First-principles data

reaction CoCp2* + O* → Co(cyclo[CCHCHCHCH])(Cp)* + OH* on Co(0001) by harmonic transition-state theory on RPBE//rev-vdW-DF2 -> log10 of the forward rate constant in s⁻¹ (200 °C, per site at unit coverages) 1.9, log10 of the forward rate constant in s⁻¹ (300 °C, per site at unit coverages) 3.7, log10 of the forward rate constant in s⁻¹ (400 °C, per site at unit coverages) 5.0, log10 of the backward rate constant in s⁻¹ (300 °C, per site at unit coverages) 1.4
reaction Mo((CH3)3CN)(N(CH3)2)2* → Mo(N(CH3)2)2* + (CH3)3CN* on Mo(110) by harmonic transition-state theory on optB88-vdW//rev-vdW-DF2 (remark: the same calculation in rev-vdW-DF2 missed its lab check on barriers; the saddle has no imaginary mode on a rigid slab) -> log10 of the forward rate constant in s⁻¹ (200 °C) 5.1, log10 of the forward rate constant in s⁻¹ (300 °C) 6.4, log10 of the forward rate constant in s⁻¹ (400 °C) 7.4, log10 of the backward rate constant in s⁻¹ (300 °C, per site at unit coverages) -3.4
the reaction SiBr3I* → SiBr2I* + Br* on Si-terminated TiSi(210) (axes b < c < a) by harmonic transition-state theory on optB88-vdW//rev-vdW-DF2 (remark: the same calculation in rev-vdW-DF2 missed its lab check on barriers; it probably has a faster way to split; no saddle, as the path falls straight to the products) -> log10 of the forward rate constant in s⁻¹ (200 °C) 13.0, log10 of the forward rate constant in s⁻¹ (300 °C) 13.1, log10 of the forward rate constant in s⁻¹ (400 °C) 13.1, log10 of the backward rate constant in s⁻¹ (300 °C, per site at unit coverages) -4.8, log10 of the reaction probability per collision from the gas (300 °C) 0.0
reaction Ni(tmeda)* → Ni* + tmeda* on Al/Ni-terminated NiAl(110), tmeda: tetramethylethylenediamine by harmonic transition-state theory on rev-vdW-DF2 (remark: this method missed its lab check on barriers; DFT didn't follow the whole path) -> log10 of the forward rate constant in s⁻¹ (200 °C) 3.0, log10 of the forward rate constant in s⁻¹ (300 °C) 4.7, log10 of the forward rate constant in s⁻¹ (400 °C) 5.9, log10 of the backward rate constant in s⁻¹ (300 °C, per site at unit coverages) 10.0
reaction Me-amd* → CH3NC(CH3)NCH2* + H* on Ni/Si-terminated NiSi(111), Me-amd: N,N'-dimethylacetamidinate by harmonic transition-state theory on r2SCAN+rVV10//rev-vdW-DF2 (remark: the same calculation in rev-vdW-DF2 missed its lab check on barriers) -> log10 of the forward rate constant in s⁻¹ (200 °C) -0.8, log10 of the forward rate constant in s⁻¹ (300 °C) 1.6, log10 of the forward rate constant in s⁻¹ (400 °C) 3.3, log10 of the backward rate constant in s⁻¹ (300 °C, per site at unit coverages) -0.5
the reaction acac* + CH3OH* → Hacac* + CH3O* on Ru(0001), Hacac: acetylacetone (enol), acac: acetylacetonate by harmonic transition-state theory on RPBE//rev-vdW-DF2 -> log10 of the forward rate constant in s⁻¹ (200 °C, per site at unit coverages) 9.3, log10 of the forward rate constant in s⁻¹ (300 °C, per site at unit coverages) 9.8, log10 of the forward rate constant in s⁻¹ (400 °C, per site at unit coverages) 10.1, log10 of the backward rate constant in s⁻¹ (300 °C, per site at unit coverages) 10.6
elementary step Ti(C₂H₅)F₃(ads) + H(ads) → TiF₃(ads) + C₂H₆(ads) on the Al-terminated (110) surface of Al₃Ti by harmonic transition-state theory on r2SCAN+rVV10//rev-vdW-DF2 (remark: the same calculation in rev-vdW-DF2 missed its lab check on barriers) -> log10 of the forward rate constant in s⁻¹ (200 °C, per site at unit coverages) 5.2, log10 of the forward rate constant in s⁻¹ (300 °C, per site at unit coverages) 6.7, log10 of the forward rate constant in s⁻¹ (400 °C, per site at unit coverages) 7.8
the reaction SiHCl2* → SiCl2* + H* on Si-terminated tetragonal MoSi2(112) by harmonic transition-state theory on RPBE//rev-vdW-DF2 -> log10 of the forward rate constant in s⁻¹ (200 °C) 5.6, log10 of the forward rate constant in s⁻¹ (300 °C) 6.7, log10 of the forward rate constant in s⁻¹ (400 °C) 7.5, log10 of the backward rate constant in s⁻¹ (300 °C, per site at unit coverages) 6.3